Si-site Cu at the (110) twin boundary in NiSi (MnP structure type) (substituting for Si 1.0 Å from the boundary plane, one solute atom per 0.68 nm²) was studied in r2SCAN (remark: not checked against measurements), where its segregation energy from a substitutional site in bulk NiSi (negative if bound) equals -0.29 eV.